## 1T-VTe2 in P-3m1, +3% biaxial strain in the (0001) plane
rev-vdW-DF2 results
magnetic moment per atom: 0.37 Bohr magnetons per atom

## RuCrP in Pnma
r2SCAN meta-GGA results
magnetic moment per atom: 0.00 Bohr magnetons per atom